When CsKCd2AsP in C2/m is calculated with vdW-DF2 (remark: doubtful: it includes the strain energy of another functional's geometry), the E_mix (ref. CsKCd₂P₂ and CsKCd₂As₂, both P3̄m1) is 2.093 meV/atom.

We ran TM on Cs2K2Cd4AsP3 in Cm (remark: doubtful: it includes the strain energy of another functional's geometry) and found that its E_mix (ref. CsKCd₂P₂ and CsKCd₂As₂, both P3̄m1) is 1.943 meV/atom.